Computed values

With WC, we obtain for a neutral vacancy on the silicon sublattice in low cristobalite (SiO2) (calculated in a cell of 24 atoms) a net spin moment of the cell of 4 μB and a largest spin moment on one atom of 0.559 μB.
With BLYP+U, we obtain for zinc on the gallium site (3-fold site) in Ga2CS in Cm, no. 8 (at a (10-10) biaxial strain of +3.6% (ordered structure's axes), site fraction 1/16) (remark: doubtful) a net spin moment of the cell of 0.297 μB and a largest spin moment on one atom of 0.041 μB.
With r2SCAN meta-GGA, we obtain for a neutral ruthenium-on-germanium antisite in RuGe in Pm-3m, no. 221 (calculated in a cell of 32 atoms) (remark: doubtful) a net spin moment of the cell of 0.296 μB and a largest spin moment on one atom of 0.241 μB.
With mBJ, we obtain for oxygen on the fluorine site (2-fold site) in KNaMg2F6 in P4/mmm, no. 123 (doped with 8.33% oxygen) a net spin moment of the cell of 1 μB and a largest spin moment on one atom of 0.861 μB.
With PW91, we obtain for a neutral vacancy on the hydrogen sublattice in KH2PO3S in Cm, no. 8 (calculated in a cell of 32 atoms) a net spin moment of the cell of 1 μB and a largest spin moment on one atom of 0.511 μB.
Calculations on bromine on the sulfur site in a sheet of GaS (1 out of 18) with HSE06 hybrid DFT (remark: doubtful) yield a net spin moment of the cell of 1 μB.
Calculations on a neutral vacancy on the germanium sublattice in tetragonal GeO2 (calculated in a cell of 24 atoms) with PBE+D3(BJ) (remark: doubtful: the moment doesn't fit the electron count, so bands are partly filled on this k-mesh) yield a net spin moment of the cell of 3.803 μB and a largest spin moment on one atom of 0.490 μB.
Calculations on phosphorus on the sulfur site (site 3 of 8) in ordered Cd0.125Zn0.875S in P3m1, no. 156 (doped with 4.17% phosphorus) with r2SCAN meta-GGA (remark: doubtful) yield a net spin moment of the cell of 0.191 μB and a largest spin moment on one atom of 0.028 μB.
With DFT-LDA, we obtain for lead on the scandium site in Sc2O3 in R-3c, no. 167 (doped with 25% lead) a net spin moment of the cell of 0.989 μB and a largest spin moment on one atom of 0.295 μB.
With DFT (PBE), we obtain for a neutral native yttrium interstitial in YNbO4 in P2_1, no. 4 (calculated in a cell of 24 atoms) a net spin moment of the cell of 0.944 μB and a largest spin moment on one atom of 0.413 μB.
Calculations on a neutral P vacancy (site 2 of 8) in InGa2AlP4 in R3m (48-atom cell) with vdW-DF-C09 (remark: doubtful) yield a net spin moment of the cell of 0.493 μB and a largest spin moment on one atom of 0.093 μB.
With HSEsol, we obtain for bismuth on the cadmium site in ordered Cd0.5Zn0.5Te in P3m1, no. 156 (1 out of 9) (remark: doubtful) a net spin moment of the cell of 0.999 μB.
Calculations on silicon on the phosphorus site in Cd2PI in R3m, no. 160 (1 out of 7) with DFT-LDA (remark: doubtful) yield a net spin moment of the cell of 0.000 μB and a largest spin moment on one atom of 0.000 μB.
Calculations on niobium on the zirconium site in anatase-type ZrO2 in I4_1/amd, no. 141 (1 out of 10) with DFT (PBE) yield a net spin moment of the cell of 0.925 μB and a largest spin moment on one atom of 0.612 μB.
Calculations on antimony on the titanium site in ordered Hf0.5Ti0.5O2 in Pmn2_1, no. 31 (1 out of 4) with DFT (PBE) yield a net spin moment of the cell of 1 μB and a largest spin moment on one atom of 0.229 μB.
Calculations on lead on the sodium site in KNa2BN2 in I4/mmm, no. 139 (1 out of 10) with DFT (PBEsol) yield a net spin moment of the cell of 0.924 μB and a largest spin moment on one atom of 0.184 μB.
With DFT-LDA, we obtain for As substituting for Te in In3GaTeSe3 in P3m1 (1 in 4) (remark: doubtful) a net spin moment of the cell of 0.408 μB and a largest spin moment on one atom of 0.054 μB.
Calculations on a neutral vacancy on the aluminum sublattice in ordered Al0.75Ga0.25N in Pm-3m, no. 221 (calculated in a cell of 32 atoms) with DFT-LDA (remark: doubtful: the moment doesn't fit the electron count, so bands are partly filled on this k-mesh) yield a net spin moment of the cell of 1.661 μB and a largest spin moment on one atom of 0.157 μB.
With DFT (PBEsol), we obtain for Bi substituting for Si (site 2 of 3) in Sn3Si3N8 in Pm (1 in 6) (remark: doubtful) a net spin moment of the cell of 0.500 μB and a largest spin moment on one atom of 0.079 μB.
Calculations on Y2Sc2Si2O9F in P1, no. 1 (middle impurity pair) with revPBE yield a net spin moment of the cell of 2.001 μB and a largest spin moment on one atom of 0.598 μB.
With DFT (PBE), we obtain for a neutral native phosphorus interstitial in wurtzite BP (calculated in a cell of 36 atoms) (remark: doubtful) a net spin moment of the cell of 0.092 μB and a largest spin moment on one atom of 0.011 μB.
With DFT (PBEsol), we obtain for Co substituting for Si (next to 1 Ge and 3 Si) in SiGe in P-1 (1 in 16) (remark: doubtful) a net spin moment of the cell of 0.221 μB and a largest spin moment on one atom of 0.076 μB.
With DFT-LDA, we obtain for aluminum on the carbon site in CO2 in P3_121, no. 152 (1 out of 18) (remark: doubtful) a net spin moment of the cell of 0.000 μB and a largest spin moment on one atom of 0.000 μB.
With DFT (PBEsol), we obtain for a neutral vacancy on the silver sublattice in Cs2AgAlCl6 in Fm-3m, no. 225 (calculated in a cell of 40 atoms) (remark: doubtful) a net spin moment of the cell of 0.447 μB and a largest spin moment on one atom of 0.062 μB.
Calculations on Fe substituting for Ti (site 3 of 3) in Ba2SrTi3O9 in P3m1 (1 in 6) with DFT (PBE) yield a net spin moment of the cell of 4 μB and a largest spin moment on one atom of 3.160 μB.
With AM05, we obtain for vanadium on the silicon site in willemite-II Si3N4 (1 out of 12) a net spin moment of the cell of 1 μB and a largest spin moment on one atom of 0.945 μB.
Calculations on a neutral vacancy on the sulfur sublattice (site 2 of 3) in ordered Hf0.75Ti0.25S2 in P2/m, no. 10 (calculated in a cell of 24 atoms) with rev-vdW-DF2 yield a net spin moment of the cell of 1.983 μB and a largest spin moment on one atom of 0.638 μB.
Calculations on nickel on the iron site in calcite-type FeBO3 (1 out of 8) with DFT (PBE) yield a net spin moment of the cell of 2 μB and a largest spin moment on one atom of 3.732 μB.
Calculations on P substituting for O (site 1 of 4) in GeSi3O8 in P2/m (6.25% P) with DFT (PBEsol) yield a net spin moment of the cell of 1 μB and a largest spin moment on one atom of 0.315 μB.
With r2SCAN meta-GGA, we obtain for a neutral vacancy on the nitrogen sublattice (site 4 of 6) in InGa3Al2N6 in P3m1, no. 156 (calculated in a cell of 36 atoms) (remark: doubtful) a net spin moment of the cell of 0.125 μB and a largest spin moment on one atom of 0.019 μB.
Calculations on tellurium on the chlorine site in Li2ZnCl4 in I4_1/amd, no. 141 (1 out of 16) with optB88-vdW (remark: doubtful) yield a net spin moment of the cell of 0.460 μB and a largest spin moment on one atom of 0.336 μB.
With HSE06 hybrid DFT, we obtain for selenium on the antimony site (next to 1 Al and 3 Ga) in GaAl2Sb2As in P3m1, no. 156 (1 out of 8) (remark: doubtful) a net spin moment of the cell of 0.000 μB and a largest spin moment on one atom of 0.000 μB.